## bare W(110) vs. amorphous Si3N4, NH2 and NH densities 4.3 and 4.3 nm⁻², initial uptake of tetrakis(dimethylamido)hafnium after the inhibitor 1-hexyne (100 Pa; a full layer wherever it stays), precursor pressure of 10 Pa
transition-state theory on r2SCAN+rVV10 (no better than guessing on published processes) results
remark: this method missed its lab check on sticking probabilities; first steps on ideal surfaces, not a film's selectivity; one patch of a glass that a learned potential made; the slab has a lower form; this approach missed its lab check on selectivity; uptake on W(110) is rough
orders of magnitude by which uptake on W(110) is faster than on Si3N4 at 150 °C: -56.7
orders of magnitude by which uptake on W(110) is faster than on Si3N4 at 250 °C: -46.2
orders of magnitude by which uptake on W(110) is faster than on Si3N4 at 350 °C: -38.9